First-principles data

LaPtO$_3$ in P2$_1$/m by r2SCAN => total DOS at the Fermi energy calculated with SOC 0.37 per eV per atom, binding energy per atom relative to free atoms (SOC included) 5.65 eV atom⁻¹
BaSrBi in P4/nmm by r2SCAN+rVV10 => bulk modulus 27 GPa
HfRh$_6$Ge$_3$P in P$\bar{6}$m2 by r2SCAN => elastic stiffness C11 323 GPa, elastic stiffness C12 156 GPa, elastic stiffness C13 179 GPa, elastic stiffness C33 294 GPa, elastic stiffness C44 87.9 GPa
FeCo$_5$Ga$_4$ in P4/mmm by r2SCAN => average Bader volume of Fe 10.7 Å³, average Bader volume of Co 11.9 Å³, average Bader volume of Ga 11.5 Å³
BaCu$_2$ZrSe$_4$ in I222 by r2SCAN+rVV10 => average Bader volume of Ba 28.0 Å³, average Bader volume of Cu 16.7 Å³, average Bader volume of Zr 15.3 Å³, average Bader volume of Se 33.3 Å³
PtBi$_2$ in Pbca by r2SCAN+rVV10 => elastic stiffness C11 170 GPa, elastic stiffness C12 65.2 GPa, elastic stiffness C13 61.4 GPa, elastic stiffness C22 150 GPa, elastic stiffness C23 66.5 GPa, elastic stiffness C33 155 GPa
CoNi$_3$Ir$_2$ in Fddd by r2SCAN => site-projected magnetic moment of Co 1.94 μ_B, site-projected magnetic moment of Ir 0.56 μ_B
Ca$_2$Pd$_5$Zn$_2$Bi in P4/mbm by r2SCAN => ω$_p$ 3.17 eV, √⟨v_F²⟩ 5.87 ×10⁵ m/s, figure of merit ρ$_{0λ}$ 31.0 ×10⁻¹⁶ Ω m², ω$_p$,min 2.61 eV, maximum plasma energy ħω_p 4.08 eV, ρλ product along the best axis 20.5 ×10⁻¹⁶ Ω m²
TlSr$_2$SbO$_6$ in P2$_1$/c by r2SCAN => nearest-neighbour bond length d(Sb–O) 1.99 Å, nearest-neighbour bond length d(Tl–O) 2.25 Å, nearest-neighbour bond length d(Sr–O) 2.50 Å
RhPdPt$_6$ in P4/mmm by r2SCAN => d$_{NN}$(Pt–Pt) 2.76 Å, nearest-neighbour bond length d(Rh–Pt) 2.76 Å, nearest-neighbour bond length d(Pd–Pt) 2.77 Å
CaBi$_2$S$_4$ in Pnma by r2SCAN+rVV10 => electron effective mass along b 0.33 m_e, electron mass parallel to the a-axis 0.81 m_e, c-axis electron effective mass 3.0 m_e
Pd$_3$SnTe in Pmc2$_1$ by r2SCAN => ε″ (interband, 0.5 eV) 50, ε″ (interband, 0.75 eV) 55, ε″ (interband, 1 eV) 43, ε″ (interband, 1.25 eV) 30, ε″ (interband, 1.5 eV) 25, ε″ (interband, 2 eV) 18
Sr$_4$S$_3$ in R$\bar{3}$m by r2SCAN+rVV10 => number of electrons in occupied 3p states per S atom 5.4, centre of gravity of the occupied S 3p states with respect to the Fermi energy -4.19 eV
C$_{11}$H$_{12}$CoN$_2$O$_4$ in P$\bar{1}$ by r2SCAN+rVV10 shifted to the HSE06 gap => refractive index at 589 nm in a direction 50° from the b axis 1.63, refractive index at 589 nm in a direction 42° from the b axis 1.69, index of refraction at 589 nm along a principal axis tilted 24° from a 1.73
Ba$_2$AgAu$_6$Bi in C2/m by r2SCAN => ε″ (interband, 3 eV) 7.4, ε″ (interband, 5 eV) 4.7
Ni(O$_2$)Cl in P$\bar{1}$ by r2SCAN => mean atomic spin moment of nickel including its induced spin density 1 μ_B